Computed values

Formula  Space group  experiment  Method  net magnetic moment μ [Bohr magnetons per atom]
orthorhombic GdSeS  Cmce, #64  -  r²SCAN+D3  0.00
Sr2ZnWO6  P21/c  -  DFT (r2SCAN)  0.00
cubic LiMgP  P-43m, #215  -  r²SCANh  0.00
RbAgCl2  P4/nmm  -  r²SCAN+rVV10  0.00
Mn3FeBeB3  Pm  -  DFT (r2SCAN)  1.05
monoclinic K3BiBr6  P2_1/c, #14  -  r²SCAN+rVV10  0.00
rhombohedral CsMo(CO3)2  R-3, #148  -  DFT (r2SCAN)  0.00
rhombohedral Lu2Ni17  R-3m, #166  Lu2Ni17 (P63/mmc): saturation moment per atom 0.263 μB (possible nickel contamination, not corrected)  DFT (r2SCAN)  0.47
monoclinic Al2S3  Cc, #9  -  DFT (r2SCAN)  0.00
rhombohedral PbSc2Se4  R-3m, #166  -  DFT (r2SCAN)  0.00
CaMoO3  Imma  -  DFT (r2SCAN)  0.00
triclinic HS2O3Cl3  P1, #1  -  r²SCAN+rVV10  0.00
rhombohedral Ca5Sb2Te3Cl10  R-3m, #166  -  r²SCAN+rVV10  0.00
monoclinic NaCu3S2  P2_1/m, #11  -  DFT (r2SCAN)  0.00
CaC6  R-3m  -  r²SCAN+rVV10  0.00
tetragonal Ti5ON4  I4/m, #87  -  DFT-PBE  0.00